{"formula": "orthorhombic ZrTaNbB4", "sg": "Imm2, orthorhombic", "xc": "PBE", "magnetization M [μB per atom]": 0.00}
{"formula": "rhombohedral Ga16O23", "sg": "R-3m, rhombohedral", "xc": "r²SCAN", "magnetization M [μB per atom]": 0.00}
{"formula": "tetragonal Sm7Hg6Si2", "sg": "I4/mmm, tetragonal", "xc": "r²SCAN", "remark": "4f moments left out; the magnetic order is undecided", "magnetization M [μB per atom]": 0.08}
{"formula": "cubic TlIrCl6", "sg": "F-43m, cubic", "xc": "r²SCAN", "magnetization M [μB per atom]": 0.25}
{"formula": "hexagonal Lu2Ru3Zn", "sg": "P63/mmc, hexagonal", "xc": "r²SCAN", "magnetization M [μB per atom]": 0.32}
{"formula": "orthorhombic Y2RuPtGa2", "sg": "Pmn21, orthorhombic", "xc": "PBE", "magnetization M [μB per atom]": 0.00}
{"formula": "tetragonal NaBiV2O6", "sg": "I4mm, tetragonal", "xc": "r2SCAN+U", "magnetization M [μB per atom]": 0.00}
{"formula": "rhombohedral P4S4", "sg": "R3m, rhombohedral", "xc": "r2SCAN+D4", "magnetization M [μB per atom]": 0.00}
{"formula": "CrZrF6", "sg": "I4/mmm", "xc": "r2SCAN+rVV10", "magnetization M [μB per atom]": 0.00}
{"formula": "hexagonal LaFe3Si2", "sg": "P6/mmm, hexagonal", "xc": "r²SCAN", "magnetization M [μB per atom]": 0.00}
{"formula": "hexagonal BaPt", "sg": "P63/mmc, hexagonal", "xc": "r2SCAN+rVV10", "magnetization M [μB per atom]": 0.00}
{"formula": "triclinic Mg6SiSb2Te", "sg": "P1, triclinic", "xc": "PBE", "magnetization M [μB per atom]": 0.00}
{"formula": "triclinic Fe2B2O5", "sg": "P-1, triclinic", "xc": "PBE", "magnetization M [μB per atom]": 0.00}
{"formula": "monoclinic Eu2ZnH4Br2", "sg": "C2/c, monoclinic", "xc": "r²SCAN", "magnetization M [μB per atom]": 1.56}
{"formula": "orthorhombic LiGdMg4Cu2", "sg": "Immm, orthorhombic", "xc": "r²SCAN", "remark": "the magnetic order is undecided", "magnetization M [μB per atom]": 0.00}
{"formula": "orthorhombic RbMn2AsPo", "sg": "Cmcm, orthorhombic", "xc": "r²SCAN", "magnetization M [μB per atom]": 0.00}
{"formula": "monoclinic ZnPt(CN)3", "sg": "C2/m, monoclinic", "xc": "r²SCAN", "magnetization M [μB per atom]": 0.00}
{"formula": "tetragonal AgHgSBr", "sg": "P4/mmm, tetragonal", "xc": "r2SCAN+rVV10", "magnetization M [μB per atom]": 0.00}
{"formula": "CeIrCu", "sg": "Pnma", "xc": "r²SCAN", "magnetization M [μB per atom]": 0.00}
{"formula": "Co2MnAl", "sg": "Fm-3m", "xc": "r²SCAN", "magnetization M [μB per atom]": 1.03, "lab value": "saturation moment per atom = 1.01 μB (bulk)"}
{"formula": "tetragonal LiMnCo4Si2", "sg": "I41/amd, tetragonal", "xc": "r²SCAN", "magnetization M [μB per atom]": 0.62}
{"formula": "monoclinic CuCl2", "sg": "C2/c, monoclinic", "xc": "r2SCAN+rVV10", "magnetization M [μB per atom]": 0.00}
{"formula": "MgCO3", "sg": "Pnma", "xc": "PBE", "magnetization M [μB per atom]": 0.00}
{"formula": "hexagonal Ba3Mn4O9", "sg": "P-6m2, hexagonal", "xc": "r2SCAN+U", "remark": "the magnetic order is undecided", "magnetization M [μB per atom]": 0.38}
{"formula": "tetragonal TiV2Si", "sg": "P42/mmc, tetragonal", "xc": "PBE", "magnetization M [μB per atom]": 0.00}
{"formula": "trigonal RbFe2Cl6", "sg": "P3m1, trigonal", "xc": "r2SCAN+U", "magnetization M [μB per atom]": 0.00}
{"formula": "trigonal TmAgP2Se6", "sg": "P-31c, trigonal", "xc": "r2SCAN+rVV10", "remark": "4f moments left out", "magnetization M [μB per atom]": 0.00}
{"formula": "monoclinic GdO(OH)", "sg": "P21, monoclinic", "xc": "r2SCAN+rVV10", "magnetization M [μB per atom]": 0.00}
{"formula": "Ba2LuNbO6", "sg": "I4/m", "xc": "HSE06", "magnetization M [μB per atom]": 0.00}
{"formula": "trigonal Ni4Al4SnGe", "sg": "P3m1, trigonal", "xc": "PBE", "magnetization M [μB per atom]": 0.00}
{"formula": "cubic LiMg2MnH6", "sg": "Fm-3m, cubic", "xc": "r²SCAN", "magnetization M [μB per atom]": 0.00}
{"formula": "orthorhombic Ni5CdP3", "sg": "Cmcm, orthorhombic", "xc": "r²SCAN", "magnetization M [μB per atom]": 0.00}